Simulation summary

Q: What does r2SCAN give for YZr4Rh5 [P4/mmm]?
A: The mean Bader basin volume (Y) is 15.5 Å³, the mean Bader basin volume (Zr) is 13.4 Å³ and the mean Bader basin volume (Rh) is 22.7 Å³.

Task: estimate the r2SCAN result for MgNiSi2 [P21/m].
Answer: mean Bader basin volume (Mg) 6.0 Å³, mean Bader basin volume (Ni) 16.7 Å³ and mean Bader basin volume (Si) 18.2 Å³

Task: estimate the r2SCAN result for F6 H1 K1 Rh1 [P1].
Answer: mean Bader basin volume (K) 19.2 Å³, mean Bader basin volume (Rh) 10.7 Å³, mean Bader basin volume (H) 0.8 Å³ and mean Bader basin volume (F) 15.2 Å³

Task: estimate the r2SCAN+U result for CrAm2TaO6 [C2/m].
Answer: mean Bader basin volume (Cr) 7.5 Å³, mean Bader basin volume (Am) 18.4 Å³, mean Bader basin volume (Ta) 9.0 Å³ and mean Bader basin volume (O) 11.5 Å³

Task: estimate the r2SCAN result for Y4NiIn3 [P4/mmm].
Answer: mean Bader basin volume (Y) 17.8 Å³, mean Bader basin volume (Ni) 24.5 Å³ and mean Bader basin volume (In) 33.7 Å³

Task: estimate the r2SCAN result for the calcium palladium arsenide Ca2Pd9As3 [C2/c].
Answer: mean Bader basin volume (Ca) 12.7 Å³, mean Bader basin volume (Pd) 17.9 Å³ and mean Bader basin volume (As) 16.3 Å³

Q: What does r2SCAN+U give for sillenite Bi12CrO20?
A: The mean Bader basin volume (Bi) is 19.8 Å³, the mean Bader basin volume (Cr) is 8.1 Å³ and the mean Bader basin volume (O) is 14.2 Å³.

Q: What does r2SCAN+U give for InCr2VO6 [R3]?
A: The mean Bader basin volume (In) is 11.5 Å³, the mean Bader basin volume (Cr) is 7.8 Å³, the mean Bader basin volume (V) is 8.1 Å³ and the mean Bader basin volume (O) is 11.7 Å³.

Q: What does r2SCAN+rVV10 give for Cl7 O1 S1 Ta1 [Pnma]?
A: The mean Bader basin volume (Ta) is 10.7 Å³, the mean Bader basin volume (O) is 15.6 Å³, the mean Bader basin volume (S) is 14.2 Å³ and the mean Bader basin volume (Cl) is 30.3 Å³.

Q: What does r2SCAN+rVV10 give for the bismuth tin telluride BiSn3Te6 [P2_1/m]?
A: The mean Bader basin volume (Bi) is 26.8 Å³, the mean Bader basin volume (Sn) is 23.3 Å³ and the mean Bader basin volume (Te) is 40.7 Å³.

Task: estimate the r2SCAN+rVV10 result for the potassium cadmium chloride K3Cd2Cl7 [I4/mmm].
Answer: mean Bader basin volume (K) 23.3 Å³, mean Bader basin volume (Cd) 15.0 Å³ and mean Bader basin volume (Cl) 33.2 Å³

Q: What does r2SCAN give for KTaMoO6 [P3]?
A: The mean Bader basin volume (K) is 20.6 Å³, the mean Bader basin volume (Ta) is 9.6 Å³, the mean Bader basin volume (Mo) is 8.8 Å³ and the mean Bader basin volume (O) is 16.5 Å³.

Task: estimate the r2SCAN+rVV10 result for C17H13ClCuN2O6 [P-1].
Answer: mean Bader basin volume (N) 12.0 Å³, mean Bader basin volume (H) 6.1 Å³, mean Bader basin volume (Cu) 10.0 Å³, mean Bader basin volume (C) 10.4 Å³, mean Bader basin volume (O) 16.0 Å³ and mean Bader basin volume (Cl) 5.4 Å³

Q: What does r2SCAN+rVV10 give for C1 P1 Y4 [C2/c]?
A: The mean Bader basin volume (Y) is 24.1 Å³, the mean Bader basin volume (C) is 21.9 Å³ and the mean Bader basin volume (P) is 32.2 Å³.

Q: What does r2SCAN give for the potassium mercury scandium fluoride KHgScF6 [P-31c]?
A: The mean Bader basin volume (K) is 20.9 Å³, the mean Bader basin volume (Hg) is 19.5 Å³, the mean Bader basin volume (Sc) is 8.2 Å³ and the mean Bader basin volume (F) is 17.6 Å³.

Q: What does r2SCAN+rVV10 give for NaAu(CN3S2)2·3H2O [P-1]?
A: The mean Bader basin volume (S) is 22.2 Å³.

Q: What does r2SCAN give for P1 S2 Sc3 [Immm]?
A: The mean Bader basin volume (Sc) is 10.6 Å³, the mean Bader basin volume (P) is 26.6 Å³ and the mean Bader basin volume (S) is 25.0 Å³.

Task: estimate the r2SCAN result for the lanthanum zinc silicide La3Zn2Si3 [Cmcm].
Answer: mean Bader basin volume (La) 24.1 Å³, mean Bader basin volume (Zn) 19.1 Å³ and mean Bader basin volume (Si) 25.5 Å³

Task: estimate the r2SCAN result for the thorium palladium germanide ThPd2Ge2 [I4/mmm].
Answer: mean Bader basin volume (Th) 22.6 Å³, mean Bader basin volume (Pd) 18.6 Å³ and mean Bader basin volume (Ge) 17.4 Å³

Task: estimate the r2SCAN result for the Zr-Co-Ni compound Zr2Co15Ni2 [R-3m].
Answer: mean Bader basin volume (Zr) 13.7 Å³, mean Bader basin volume (Co) 11.9 Å³ and mean Bader basin volume (Ni) 11.9 Å³

Task: estimate the r2SCAN result for the Ca-La-Co compound CaLa2Co [R-3m].
Answer: mean Bader basin volume (Ca) 44.5 Å³, mean Bader basin volume (La) 35.2 Å³ and mean Bader basin volume (Co) 23.9 Å³

Task: estimate the r2SCAN result for I1 O4 Tl1 [I4_1/a].
Answer: mean Bader basin volume (Tl) 28.6 Å³, mean Bader basin volume (I) 12.2 Å³ and mean Bader basin volume (O) 17.4 Å³

Q: What does r2SCAN+rVV10 give for La6As2PTe3 [C2/m]?
A: The mean Bader basin volume (La) is 23.7 Å³, the mean Bader basin volume (As) is 35.6 Å³, the mean Bader basin volume (P) is 33.5 Å³ and the mean Bader basin volume (Te) is 42.4 Å³.

Task: estimate the r2SCAN result for the Mn-Co-Ni compound MnCoNi14 [Amm2].
Answer: mean Bader basin volume (Mn) 9.8 Å³, mean Bader basin volume (Co) 10.7 Å³ and mean Bader basin volume (Ni) 10.8 Å³